Simulation summary

Ta4NbSn (space group C2/m) was studied in r²SCAN, where its N(EF) with SOC equals 0.78 per eV per atom.
the uranium iridium silicide UIr2Si2 (space group I4/mmm) was studied in r²SCAN, where its N(EF) with SOC equals 0.39 per eV per atom.
Within r²SCAN, the lanthanum nickel iridium germanide La2NiIr3Ge4 (space group P-4m2) is found to have a N(EF) with SOC of 0.53 per eV per atom.
Within r²SCAN, BaIrIn5 (space group P4/mmm) is found to have a N(EF) with SOC of 0.32 per eV per atom.